formula  space group  case  functional  remark  hole mass (harmonic mean over directions) [m_e]
HfCl4  P2/c  -2% uniaxial strain along [001]  optB88-vdW  doubtful  1.833
Cu3In2AlO6  C2/m  -  DFT (PBEsol)  doubtful  3.078